DFT results

With SevenNet-l3i5 (machine-learned potential), we obtain for TiV2C2 in R-3m, #166 a single-crystal elastic constant C44 of 86.34 GPa, a polycrystalline Poisson's ratio ν (Hill average) of 0.229, a polycrystalline longitudinal sound velocity of 7.133 km s⁻¹, a polycrystalline shear wave velocity of 4.230 km s⁻¹ and a Debye temperature ΘD from the average sound velocity of 630.0 K.

With DFT-PBEsol, we obtain for SnGe3S2Se2 in R3m, #160 a single-crystal elastic constant C44 of 41.48 GPa, a polycrystalline Poisson's ratio ν (Hill average) of 0.235, a polycrystalline longitudinal sound velocity of 4.129 km s⁻¹, a polycrystalline shear wave velocity of 2.429 km s⁻¹ and a Debye temperature ΘD from the average sound velocity of 287.4 K.

With DFT-PBEsol, we obtain for β-tellurium trioxide a single-crystal elastic constant C44 of 164.0 GPa, a polycrystalline Poisson's ratio ν (Hill average) of 0.119, a polycrystalline longitudinal sound velocity of 6.104 km s⁻¹, a polycrystalline shear wave velocity of 4.013 km s⁻¹ and a Debye temperature ΘD from the average sound velocity of 576.6 K.

Calculations on Rb2AuH in R-3m, #166 with PET-MAD-S 1.6 (machine-learned potential) yield a single-crystal elastic constant C44 of 11.05 GPa, a polycrystalline Poisson's ratio ν (Hill average) of 0.227, a polycrystalline longitudinal sound velocity of 2.191 km s⁻¹, a polycrystalline shear wave velocity of 1.303 km s⁻¹ and a Debye temperature ΘD from the average sound velocity of 133.2 K.

Calculations on La2AuSi in Pmmm, #47 with MACE-MPA-0 (machine-learned potential) (remark: doubtful: it relaxed to a cell whose proportions differ from the given one's by over 8%) yield a single-crystal elastic constant C44 of 19.28 GPa, a polycrystalline Poisson's ratio ν (Hill average) of 0.406, a polycrystalline longitudinal sound velocity of 3.159 km s⁻¹, a polycrystalline shear wave velocity of 1.254 km s⁻¹ and a Debye temperature ΘD from the average sound velocity of 142.1 K.

Calculations on LuSb2O4Cl in P4/mmm, #123 with PET-OMat-S+D3(BJ) (machine-learned potential) yield a single-crystal elastic constant C44 of 29.89 GPa, a polycrystalline Poisson's ratio ν (Hill average) of 0.258, a polycrystalline longitudinal sound velocity of 4.547 km s⁻¹, a polycrystalline shear wave velocity of 2.595 km s⁻¹ and a Debye temperature ΘD from the average sound velocity of 348.1 K.

With PET-MAD-S 1.6 (machine-learned potential), we obtain for ScPt2Zn3 in P6/mmm, #191 a single-crystal elastic constant C44 of 53.56 GPa, a polycrystalline Poisson's ratio ν (Hill average) of 0.333, a polycrystalline longitudinal sound velocity of 4.291 km s⁻¹, a polycrystalline shear wave velocity of 2.146 km s⁻¹ and a Debye temperature ΘD from the average sound velocity of 283.4 K.

With DFT-PBEsol, we obtain for TiVW2 in F-43m a single-crystal elastic constant C44 of 69.23 GPa, a directionally averaged bare plasma frequency of 7.503 eV, a (ρλ)_avg over directions of 4.697 10⁻¹⁶ Ω m², a polycrystalline Poisson's ratio ν (Hill average) of 0.352, a polycrystalline longitudinal sound velocity of 5.072 km s⁻¹ and a polycrystalline shear wave velocity of 2.426 km s⁻¹.

Calculations on Zn5S4Te in P3m1, #156 with MACE-MPA-0 (machine-learned potential) yield a single-crystal elastic constant C44 of 21.43 GPa, a polycrystalline Poisson's ratio ν (Hill average) of 0.313, a polycrystalline longitudinal sound velocity of 4.613 km s⁻¹, a polycrystalline shear wave velocity of 2.405 km s⁻¹ and a Debye temperature ΘD from the average sound velocity of 286.3 K.

Calculations on AlB4N5 in R3m, #160 with PET-OMAD-S (machine-learned potential) yield a single-crystal elastic constant C44 of 181.4 GPa, a polycrystalline Poisson's ratio ν (Hill average) of 0.196, a Vickers hardness HV from an empirical formula of 35.36 GPa, a polycrystalline longitudinal sound velocity of 13.39 km s⁻¹, a polycrystalline shear wave velocity of 8.238 km s⁻¹ and a Debye temperature ΘD from the average sound velocity of 1432 K.

Calculations on BaIrGa2 in R-3m, #166 with PET-OMat-S (machine-learned potential) yield a single-crystal elastic constant C44 of 19.67 GPa, a polycrystalline Poisson's ratio ν (Hill average) of 0.331, a polycrystalline longitudinal sound velocity of 3.408 km s⁻¹, a polycrystalline shear wave velocity of 1.711 km s⁻¹ and a Debye temperature ΘD from the average sound velocity of 197.6 K.

Calculations on AuPt2Sn in P4/mmm with PET-OMat-S (machine-learned potential) yield a single-crystal elastic constant C44 of 18.54 GPa, a polycrystalline Poisson's ratio ν (Hill average) of 0.435, a polycrystalline longitudinal sound velocity of 3.312 km s⁻¹, a polycrystalline shear wave velocity of 1.123 km s⁻¹ and a Debye temperature ΘD from the average sound velocity of 146.4 K.